With DFT (LDA), we obtain for W4SeTe7 in Pm (remark: doubtful: it includes the strain energy of another functional's geometry) a formation energy per atom of -0.10 eV atom⁻¹.
With PBE+D3(BJ), we obtain for BiInSb2Te6 in Cm an a-axis length of 20.02 Å, a lattice parameter b of 4.302 Å, a c of 7.409 Å, a ρ of 7.001 g/cc, an average nearest-neighbor distance of 3.006 Å and a β (conventional cell) of 97.67 deg.
With DFT (LDA), we obtain for the (100) face of BiCuSeO in P4/nmm (7.8 Å slab) an EA of 4.08 eV.
With DFT-PBE, we obtain for CuAg3O2 in R-3m a bulk modulus B_0 of 74 GPa.
With PET-OMAD-S (machine-learned potential), we obtain for the (10-10) surface of 2H-SiC in P63mc (8.0 Å film, hydrogen-capped) an excess energy per unit surface area vs. the bulk and free H₂ molecules of -0.024 J/m².
With DFT-PBE, we obtain for MgZn2Si3N6 in P31m an arithmetic mean of the Voigt and Reuss shear moduli of 89.49 GPa, a Young's modulus (Voigt–Reuss–Hill average) of 226.1 GPa, a maximum zone-centre phonon frequency ω_max of the modelled cell of 1001 cm-1 and a mixing energy relative to ZnSiN₂ and MgSiN₂ in the P3m1 structure of -7.869 meV atom⁻¹.
With DFT-PBEsol, we obtain for magnesium-site gallium (site 5 of 5) in CaMg₅Te₆ in Cm (20% Ga-doped) an a-axis length of 23.45 Å, a lattice parameter b of 5.061 Å, a c of 6.791 Å, a mean dopant-site bond length (CN = 4) of 2.736 Å and a relative change in volume per atom of -3.679 %.
With HSE06@PBE, we obtain for the neutral aluminum vacancy (site 1 of 2) in InGa₃Al₂N₆ in Cm (36 atoms per supercell) a calculated largest gap near E_F of 0.923 eV, a calculated HOMO-LUMO gap of 0.432 eV, a total magnetic moment per cell of 3 μB and a largest single-site spin moment (m_max) of 0.230 μB.
Calculations on the (10-10) surface of TaN in P-62m (6.0 Å film) with DFT-PBE yield an E_surf of 3.28 J/m².
With WC, we obtain for the (110) surface of HfTi2N3 in I4/mmm (6.5 Å film) a workfunction of 2.49 eV.
With DFT-PBEsol, we obtain for the (010) face of ordered W₀.₅Mo₀.₅O₂ in Cmmm (10.5 Å slab) an E_surf of 1.55 J/m².
Calculations on a sheet of VCl3 in R-3 (1 layer) with r2SCAN+rVV10 yield a largest single-site spin moment (m_max) of 1.849 μB.
Calculations on selenium-site iodine (6-fold site) in a sheet of Bi₂Sb₂As₂Se₂Te₇ (site fraction 1/4) with DFT-PBE yield an a-axis length of 4.276 Å, a lattice parameter b of 11.33 Å, a vertical distance between the top and bottom atoms of 7.505 Å, a mean dopant-site bond length (CN = 6) of 3.325 Å and a per-atom area change ΔA/A_0 of 2.791 %.
With AM05, we obtain for carbon-site nitrogen (site 4 of 5) in ordered Sn₀.₂Si₀.₈C in R3m (site fraction 1/20) a calculated HOMO-LUMO gap of 0.000 eV.
Calculations on FeTi₂S₄ in C2/m with DFT (LDA) yield a minimum distance between any two atoms of 2.235 Å.
With rev-vdW-DF2, we obtain for a sheet of ordered InTe₀.₅Se₀.₅ in Pmn2₁ (1L) a formation energy per atom of -0.33 eV atom⁻¹.
With B3LYP, we obtain for ordered Na₀.₅Li₀.₅H in P4/mmm a calculated band-gap energy of 5.48 eV.
Calculations on KSn₂AsBr₂ in P6̄m2 with PET-OMAD-S (machine-learned potential) yield a bulk modulus B_0 of 31 GPa.
With PBE0@PBE, we obtain for a neutral hydrogen interstitial defect in K₄PtGeF₁₂ in P3̄m1 (36 atoms per supercell) a calculated HOMO-LUMO gap of 3.652 eV, a total magnetic moment per cell of 1 μB and a largest single-site spin moment (m_max) of 0.649 μB.
Calculations on aluminum-site lead in ordered In₀.₅Al₀.₅N in R3m (site fraction 1/7) with DFT-PBEsol yield an a-axis length of 3.359 Å, a c of 16.46 Å, a mean dopant-site bond length (CN = 4) of 2.318 Å and a relative change in volume per atom of 4.019 %.
With PET-OMat-S (machine-learned potential), we obtain for AlVC₂ in P6₃mc (remark: without LO-TO splitting) a maximum zone-center phonon frequency (no LO-TO splitting) of 859 cm-1.
Calculations on ZnCdSn₂O₆ in R3 with PBE+D3(BJ) yield a bulk modulus B_0 of 139 GPa.
Calculations on the (010) surface of Nb2Cr2CN in P21/m (4.6 Å film) with DFT-PBEsol (remark: doubtful) yield a net magnetic moment μ of 0.40 μB/atom.
Calculations on the (112̄0) face of hexagonal MnNiGe in P6₃/mmc (4.1 Å slab) with DFT (LDA) (remark: doubtful: it includes the strain energy of another functional's geometry) yield an E_surf of 1.93 J/m².